According to PBEsol on r2SCAN geometries, Si on Hf's site (3.2 Å into the monoclinic HfO2(010) from the electrode's outer plane; nearest its centre are Si at 0.0 Å, O at 1.7 Å and O at 1.7 Å) in a stack of monoclinic HfO2(010) between Pt(111) electrodes (remark: atoms' shifts narrowly missed their lab check; one small model of the interface; atoms move off their sites) has a defect-induced O 1s XPS binding energy shift in the initial-state approximation for an atom located 3.5 Å from the center of the defect, ranked 2nd of the 3 types there in descending order of value of -0.03 eV, an initial-state O 1s binding-energy shift caused by the defect (mean over 2 atoms 3.5 Å from the defect's centre, the highest in value of 3 sorts there) of 0.12 eV and a defect-induced initial-state Hf 4f core-level shift for one atom 3.6 Å from the defect center of 0.05 eV.
At the PBEsol on HSE06 geometries level, a regular C-C bond with added 2 H (charge +2; 0.1 Å into the 4H-SiC from the interface at the Si face (0001) of 4H-SiC; nearest its centre are C at 1.2 Å, H at 1.8 Å and Si at 1.8 Å) in a stack of SiO2 on the {0001} faces of 4H-SiC (structural model 4) (remark: atoms' shifts narrowly missed their lab check; one small model of the interface; a bond of the stack has broken; the named bond stays whole, and another breaks) shows a defect-induced initial-state O 1s core-level shift for one atom 5.9 Å from the defect center of 1.46 eV.
At the PBEsol on HSE06 geometries level, an O vacancy with 2 La in place of Zr and Hf beside it (charge 0; 0.8 Å into the orthorhombic Hf0.5Zr0.5O2 from the interface; nearest its centre are La at 1.6 Å, O at 1.7 Å and La at 1.9 Å) in a stack of amorphous SiO2 with an orthorhombic Hf0.5Zr0.5O2(100) overlayer (remark: atoms' shifts narrowly missed their lab check; one small model of the interface; the alloy is an ordered stand-in) shows an initial-state O 1s core-level shift (CLS) in binding energy due to the defect for a single atom at 3.3 Å from its centre (3rd highest in value of 3 inequivalent sites there) of -0.37 eV, a defect-induced O 1s XPS binding energy shift in the initial-state approximation for an atom located 3.3 Å from the center of the defect, ranked 2nd of the 3 types there in descending order of value of -0.18 eV, an initial-state ΔBE(O 1s) due to the defect (single atom, highest ΔBE of 3 site types 3.3 Å from defect center) of 0.00 eV, a defect-induced initial-state Si 2p core-level shift for one atom 3.3 Å from the defect center of 0.16 eV, a defect-induced initial-state O 1s core-level shift for one atom 3.4 Å from the defect center of 0.22 eV and a defect-induced initial-state O 1s core-level shift for one atom 3.5 Å from the defect center of -0.20 eV.
According to PBEsol on HSE06 geometries, an As dangling bond (backed by two Ga and one Al) (charge +1; 1.0 Å into the GaAs from the interface; nearest its centre are As at 0.0 Å, As at 2.5 Å and Ga at 2.5 Å) in a stack of Al2O3/As-terminated GaAs(001) (remark: atoms' shifts narrowly missed their lab check; one small model of the interface) has an initial-state O 1s core-electron binding energy shift (ΔCEBE) induced by the defect on one atom lying 3.4 Å from its centre, the lower in value of 2 classes at that radius of 0.23 eV, an initial-state O 1s core-electron binding energy shift (ΔCEBE) induced by the defect on one atom lying 3.4 Å from its centre, the higher in value of 2 classes at that radius of 0.31 eV, a defect-induced initial-state Al 2p core-level shift for one atom 3.8 Å from the defect center of 0.33 eV, a defect-induced initial-state As 3d core-level shift for one atom 3.8 Å from the defect center of 0.17 eV, a defect-induced As 3d BE shift without final-state effects (mean of 2 atoms 3.9 Å from the defect center) of 0.18 eV and a defect-induced initial-state Ga 2p core-level shift for one atom 3.9 Å from the defect center of 0.31 eV.
According to PBEsol on r2SCAN geometries, an O vacancy (4.2 Å into the monoclinic ZrO2(010) from the electrode's outer plane; nearest its centre are O at 1.6 Å, Zr at 2.2 Å and Zr at 2.3 Å) in a stack of TiN(001)/m-ZrO2(010)/TiN(001) (+5.5 O/nm²) (remark: atoms' shifts narrowly missed their lab check; one small model of the interface) has a defect-induced O 1s BE shift without final-state effects (mean of 2 atoms 2.6 Å from the defect center) of 0.18 eV, a defect-induced initial-state O 1s core-level shift for one atom 2.8 Å from the defect center of -0.05 eV, a defect-induced initial-state O 1s core-level shift for one atom 2.9 Å from the defect center of 0.13 eV, a defect-induced initial-state O 1s core-level shift for one atom 3.4 Å from the defect center of -0.01 eV, an initial-state Zr 3d core-electron binding energy shift (ΔCEBE) induced by the defect on one atom lying 3.5 Å from its centre, the lower in value of 2 classes at that radius of 0.09 eV and an initial-state Zr 3d core-electron binding energy shift (ΔCEBE) induced by the defect on one atom lying 3.5 Å from its centre, the higher in value of 2 classes at that radius of 0.19 eV.
At the PBEsol on HSE06 geometries level, a Si dangling bond (backed by two O and one Si) with added SH (charge 0; 2.1 Å into the amorphous SiO2 from the interface; nearest its centre are S at 0.8 Å, H at 1.2 Å and Si at 1.5 Å) in a stack of Si(110)–SiO2 interface (remark: atoms' shifts narrowly missed their lab check; one small model of the interface) shows a defect-induced initial-state O 1s core-level shift for one atom 3.9 Å from the defect center of 0.12 eV, a defect-induced O 1s BE shift without final-state effects (mean of 2 atoms 4.1 Å from the defect center) of 0.05 eV, a defect-induced initial-state Si 2p core-level shift for one atom 4.3 Å from the defect center of 0.05 eV and a defect-induced initial-state O 1s core-level shift for one atom 4.9 Å from the defect center of 0.08 eV.
At the PBEsol on HSE06 geometries level, interstitial H (charge +1; 3.3 Å into the amorphous HfO2 from the interface; nearest its centre are H at 0.0 Å, O at 1.0 Å and O at 2.2 Å) in a stack of a-HfO2/a-InGaZnO4 stack (remark: atoms' shifts narrowly missed their lab check; one small model of the interface) shows a defect-induced initial-state O 1s core-level shift for one atom 1.0 Å from the defect center of 1.35 eV, a defect-induced initial-state O 1s core-level shift for one atom 2.2 Å from the defect center of 0.25 eV, a defect-induced initial-state O 1s core-level shift for one atom 2.5 Å from the defect center of 0.17 eV, a defect-induced initial-state O 1s core-level shift for one atom 2.6 Å from the defect center of 0.15 eV, a defect-induced O 1s BE shift without final-state effects (mean of 2 atoms 2.7 Å from the defect center) of 0.17 eV and a defect-induced Hf 4f BE shift without final-state effects (mean of 2 atoms 2.8 Å from the defect center) of 0.27 eV.